DFT results

## AlAsO4 [C2221]
DFT (PBEsol) results
electron effective mass: 0.55 electron masses

## MnPt2Se6 [C2/m], ferromagnetic
HSE06 hybrid DFT results
theoretical band gap: 0.00 eV

## HfRh [Pmma], in the unit cell of NbRh
HSEsol results
density of states within about 0.4 eV of the Fermi level: 0.512 states/eV per atom

## Cd4SnTe5 [R-3m]
r2SCAN meta-GGA results
density of states within about 0.2 eV of the Fermi level: 0.144 states/eV per atom

## YRu3AlSn [P-6m2]
HISS results
density of states within about 0.4 eV of the Fermi level: 0.517 states/eV per atom

## Al6NP4As [P3m1]
GFN1-xTB (tight binding) results
shear modulus (Hill average): 33.26 GPa
Young's modulus (Hill average): 86.26 GPa
elastic constant C11: 123.2 GPa
elastic constant C12: 51.24 GPa
elastic constant C13: 37.91 GPa
elastic constant C33: 136.6 GPa

## Pb2ZrO2Se2 [I4/mmm]
DFT (PBEsol) results
elastic constant C13: 35.80 GPa
elastic constant C33: 117.7 GPa
elastic constant C44: 27.28 GPa
Poisson's ratio (Hill average): 0.275
longitudinal speed of sound in a polycrystal: 4.303 km/s
transverse speed of sound in a polycrystal: 2.396 km/s

## ZnCoCr3AlSe8 [R3m]
HSE06 hybrid DFT results
remark: not the ground state
theoretical band gap: 1.33 eV